compound	space group	method	remark	ΔHf [eV per atom]
Mn2AlGa	P4/mmm	DFT-LDA	doubtful: it includes the strain energy of another functional's geometry	-0.20